First-principles data

formula	space group	system	method	remark	calculated band gap [eV]
RhIn4	P4/mmm	(001) surface, 12.0 Å film	HSE06	-	0.0
NbPd2	-	slab model of the (110) surface, t ≈ 9 Å, outermost Nb atoms replaced with Ti	HSE12s	-	0.0
(001) YGaF6 surface	Fm-3m, #225	8.1 Å thick layer	r2SCAN+D3(BJ)-ATM	-	6.2
PtGaSi	-	slab model of the (101) surface, around 10 Å in thickness, indices relative to the ordered structure's axes, outermost Ga exchanged for In	r2SCAN	-	0.0
(11-20) SrNbO3 surface	R-3c, #167	11.4 Å thick layer	BEEF-vdW	-	0.0
TiPtAu	-	slab model of the (001) surface, around 8 Å in thickness, indices relative to the ordered structure's axes, outermost Au exchanged for Cu	r2SCAN	-	0.0
Cd5OS4	I-4m2, #119	-	HSE06	-	1.7
BaSrLa2V2O8	Amm2	-	HSEsol	doubtful	0.6
ScBiS2	-	slab model of the (010) surface, film thickness ca. 7 Å, Miller–Bravais indices {11-20} in the hexagonal parent, Y substitution at the outermost Sc positions	PBEsol	-	0.0
Be2SnSiAs4	I-4, #82	-	HSE06	-	1.3
Rb2SiH5F	I4mm	(100) surface, 5.7 Å film	HSE06	-	3.6
(110) Ti2Mo2Ru surface	I4/mmm, #139	8.7 Å thick layer	r2SCAN	-	0.0
Sc2Ir6B	Fm-3m, #225	-	LDA	-	0.0
TaAu5	P-62m	-	PBEsol	-	0.0
K2MgGeSe4	-	slab model of the (100) surface, film thickness ~12 Å, plane indexed on the ordered lattice	HSEsol	-	3.0
Cd3ZnTeSe3	Cm, #8	-	HSE06	-	1.7